{"compound": "Zn4MgCa2Ge3", "space_group": "P-4m2, #115", "system": "indium incorporated on the magnesium sublattice, sublattice concentration 1/4", "method": "HSE", "substitution energy [eV]": 0.1}
{"compound": "Al2Pd9Nb", "space_group": "P4/mmm, #123", "system": "gold incorporated on the palladium sublattice (site 2 of 4), sublattice concentration 1/36", "method": "GGA-PBEsol", "substitution energy [eV]": 0.1}